optPBE-vdW predicts that a neutral gallium-on-antimony antisite defect (site 1 of 3) in orthorhombic Ga3Al3As2Sb4 (Pmm2) (24-atom supercell, referenced to the pure elements) (remark: doubtful: it includes the strain energy of another functional's geometry) has a formation energy of 1.18 eV.
PET-OMat-S (machine-learned potential) gives a copper-for-cobalt substitution in monoclinic CoAlSi (P21/m) (1-in-12 replacement) a substitution energy of 1.32 eV.
r²SCAN predicts that a (100) slab of stannite Ag2CdGeSe4 (film 5.9 angstroms in thickness) has a surface energy of 0.51 J/m².
r²SCAN+rVV10 gives a (10-10) slab of hexagonal YbNiAl (P-62m) (film 17.1 angstroms in thickness) a calculated band gap of 0.00 eV.
HSEsol predicts that rhombohedral ZnHfO3 (R-3) has a calculated band gap of 5.68 eV.
DFT-LDA gives a (110) slab of tetragonal Sc5RhAu4 (P4/mmm) (film 4.7 angstroms in thickness) a work function of 3.36 eV.
PET-OMAD-S (machine-learned potential) predicts that monoclinic TiReMoS3Se3 (Cm) (remark: doubtful: it includes the strain energy of another functional's geometry) has a formation energy of -0.83 eV per atom.
r²SCAN gives a neutral barium-on-uranium antisite defect in monoclinic Ba2CaUO6 (P21/c) (40-atom supercell) a net spin moment of the cell of 3.996 μB and a largest spin moment on one atom of 0.466 μB.
HSE predicts that an iridium-for-cobalt substitution (site 3 of 3) in tetragonal Co3PtAl4 (P4/mmm) (1-in-12 replacement) has a density of states within about 0.4 eV of the Fermi level of 0.237 states/eV per atom.
HSE gives a magnesium-for-tin substitution in rock salt tin(II) telluride (1-in-16 replacement) (remark: doubtful: it includes the strain energy of another functional's geometry) a substitution energy of -1.21 eV.
DFT-LDA gives a (311) slab of β1-trinickel silicide (film 4.2 angstroms in thickness) (remark: doubtful: it includes the strain energy of another functional's geometry) a surface energy of 2.74 J/m².
HSE06+D3 predicts that a 2D slab of monoclinic InSb5Se4Te5 (Cm) (1 ML) has a cleavage energy of 0.24 J/m².
r²SCAN predicts that a neutral zirconium-on-scandium antisite defect in tetragonal MgScZr (P4/nmm) (24-atom supercell) has a mean outward shift of the defect site's first shell of neighbours of -0.010 Å and a largest shift of a host atom of 0.021 Å.
HSE12s gives TaMoN (P4/nmm) a density of states within about 0.2 eV of the Fermi level of 0.224 states/eV per atom.
OFR2 gives hexagonal HfPo (P63/mmc) a density of states within about 0.4 eV of the Fermi level of 0.436 states/eV per atom.
HSE03 gives the (010) surface of Ba2AuCu (Amm2) (6.8 Å film) a work function of 2.89 eV.
PET-OMAD-S (machine-learned potential) gives a (11-20) slab of rhombohedral LaAu4AgGa2 (R-3m) (film 6.7 angstroms in thickness) a surface energy of 0.83 J/m².
GGA-PBEsol predicts that monoclinic YCoNi3Sn6 (Cm) has a volume of 18.8 Å³ per atom.
HSE gives a gold-for-silver substitution (next to 9 Ag and 3 Cu) in trigonal Ag2Cu5Al5 (P3m1) (1-in-8 replacement) a substitution energy of -0.27 eV.
TASK gives a (11-20) slab of rhombohedral Ga5P2Sb3 (R3m) (film 6.2 angstroms in thickness) an electron affinity of 4.29 eV.
GGA-PBEsol predicts that VNi2Ga (Fm-3m) has a density of states within about 0.4 eV of the Fermi level of 1.045 states/eV per atom.
PBEsol+DMFT predicts that orthorhombic Cr3CAs (Cmcm) (remark: not the ground state) has a calculated band gap of 0.00 eV.
r²SCAN predicts that a neutral Ag interstitial in Ag2CuAl9 (P-3) (36-atom cell) has a largest shift of a host atom of 2.491 Å.
GGA-PBEsol predicts that trigonal SrMgZn2Ge2 (P-3m1) has a bulk modulus of 56 GPa.
r²SCAN predicts that a neutral copper-on-antimony antisite defect (site 1 of 2) in tetragonal Pd12CuSb3 (P4/mmm) (32-atom supercell) has a mean outward shift of the defect site's first shell of neighbours of -0.024 Å and a largest shift of a host atom of 0.156 Å.
GGA-PBEsol predicts that a strontium-for-barium substitution in orthorhombic barium tin oxide (Imma) (1-in-6 replacement) has a lattice constant a of 5.810 Å, a lattice constant b of 8.201 Å, a lattice constant c of 5.834 Å, a mean distance from the doped site to its 12 nearest neighbours of 2.881 Å and a change in volume per atom of -0.805 %.
r²SCAN gives a bismuth-for-mercury substitution in rhombohedral CdHg3Se3Te (R3m) (1-in-12 replacement) a lattice constant a of 8.918 Å, a lattice constant c of 10.98 Å, a mean distance from the doped site to its 4 nearest neighbours of 2.891 Å and a change in volume per atom of 1.910 %.
HSE06+D3(BJ) gives a neutral Te vacancy (site 2 of 2) in Hf3Se4Te2 (P3m1) (36-atom cell, from the pure elements) (remark: doubtful: it includes the strain energy of another functional's geometry) a formation energy of 3.86 eV.
WC gives a (110)-oriented slab of TaNbWMo (t ≈ 9 Å, outermost Mo atoms replaced with Ru) a work function of 4.75 eV.
BEEF-vdW gives a neutral ruthenium vacancy (site 1 of 2) in rhombohedral ScBiRu2O6 (R3) (30-atom supercell) (remark: doubtful: the average over energy may be far from the value at the Fermi level itself, and can even change the other way) a density of states within about 0.4 eV of the Fermi level of 0.679 states/eV per atom.
r²SCAN gives monoclinic ScCu9Al2 (C2/m) a density of states within about 0.4 eV of the Fermi level of 0.447 states/eV per atom.
GGA-PBEsol predicts that a neutral germanium-on-arsenic antisite defect (8-fold site) in tetragonal Hf2GeAs3 (P-4m2) (24-atom supercell, referenced to the pure elements) has a formation energy of 0.26 eV.